Computed values

formula & symmetry & method & remark & result \\
\hline
Co2MnMoO8 & C2/m & DFT (r2SCAN) & - & maximum site-projected spin moment 2.950 μB \\
In2Ga3AlSb6 & P3m1 & PET-MAD-S 1.6 (machine-learned potential) & without LO-TO splitting & highest Γ-point phonon frequency 316 1/cm \\